beryllium selenide [P42/mnm]; r2SCAN+rVV10; formation energy from the elements: -0.88 eV atom⁻¹
U2BiSe [R-3m]; DFT-r2SCAN; shear modulus G: 32 GPa; Young's modulus: 82 GPa
Co3 Mn2 Pt7 [P-3m1]; DFT-r2SCAN; ρ_calc: 15.98 g/cm3; decomposition energy (negative if stable): 125 meV/atom; cohesion energy: 5.29 eV atom⁻¹; DOS(EF): 0.80 per eV per atom
Li4Mg2SiSe2 [P-3m1]; DFT-r2SCAN; formation energy from the elements: -0.98 eV atom⁻¹
Al1 Si5 Ta3 (13-1) [C2]; DFT-PBEsol; E_surf: 2.32 J/m^2
Ge1 Nb2 Te4 [P21/c]; r2SCAN+rVV10; formation energy from the elements: -0.55 eV atom⁻¹
cotunnite-type tin dichloride, interstitial hydrogen atom (H_i); the study of a defect (r2SCAN+rVV10, against HSE06's band edges); defect formation energy for a midgap Fermi level, minimized over the allowed atomic chemical potentials: 1.56 eV; formation energy of H_i⁺ at the VBM: -0.40 eV
Mn8 O40 Si15 V1 [P-1]; r2SCAN+U (remark: the magnetic order is undecided); net magnetic moment μ: 0.33 μB per atom
rutile magnesium difluoride; DFT-r2SCAN; ρ_calc: 3.18 g/cm3; decomposition energy (negative if stable): -3803 meV/atom; cohesion energy: 4.99 eV atom⁻¹ [expt.: density 3.15 g/cm³ (sellaite, given as specific gravity), cohesive energy 4.91 eV per atom (heats of formation)]
Cr1 Mo1 O6 [P-1]; r2SCAN+rVV10; average volume per atom: 11.9 Å3/atom
Rb2PbBr4 [Pbam]; DFT-HSE06; calculated band gap Eg: 3.66 eV
LiPbGaF6 [P-31c]; DFT-r2SCAN; net magnetic moment μ: 0.00 μB per atom